{"formula": "TbAc₂InO₆", "sg": "P2₁/c", "xc": "DFT-r2SCAN", "m*_h (2° off [101̄]) [m_0]": 1.4, "hole mass along the b-axis [m_0]": 1.6, "m_h at 22° to the (100) plane normal [m_0]": 1.7}
{"formula": "Tl₂HgUS₄", "sg": "P2/m", "xc": "DFT-HSE06", "calculated electronic band gap [eV]": 1.25}